Mg at the (21-31) twin boundary in hcp Ru, substituting for Ru 2.4 Å from the boundary plane, one solute atom per 0.93 nm² | r²SCAN (remark: this method missed its lab check) | solute segregation energy, referenced to a substitutional site in bulk Ru (negative values favour segregation): -0.46 eV